## Mg-substituted polar orthorhombic Hf$_{0.5}$Zr$_{0.5}$O$_2$ with Mg on 3.12% of cation sites and 1.56% of the O sites vacant to compensate it, zero stress, one Zr$_{16}$Hf$_{15}$MgO$_{63}$ special quasirandom structure (SQS)
r²SCAN results
remark: not checked against measurements
B$_H$: 206 GPa
modulus of rigidity (Hill average): 105 GPa

## Hf(NMe2)4 adsorbed on bare rutile SnO2(110), coverage 0.78 per nm², intact
r²SCAN+rVV10 results
remark: the gap nearly closes, so it's sensitive to the cell and method
nonlocal dispersion contribution to the adsorption energy: -1.25 eV

## TiN(111), with a full layer of O in the places of the next N, after adsorbing 12.9 Cl per nm², 0.93 nm² slab cell
r²SCAN+rVV10 results
remark: a rebuilt layer, which a real surface needn't reach
mean net Bader charge before modification, lifted surface Ti atoms bonded to 1 added Cl atoms: 2.09 e
Bader charge after modification (mean), lifted surface Ti bonded to 1 added Cl: 2.25 e
initial mean length of the Ti–O back bonds that survive modification, for surface Ti that ends up lifted and bonded to 1 added Cl: 1.957 Å
average length of the intact Ti–O back bonds after surface modification (lifted surface Ti bonded to 1 added Cl): 1.919 Å

## gaseous MoCl(CO)3, name: tricarbonylchloromolybdenum
ωB97X-D3(BJ) results
ZPVE: 0.704 eV
lowest vibrational frequency in the harmonic approximation: 29 cm⁻¹
highest harmonic frequency: 2153 cm⁻¹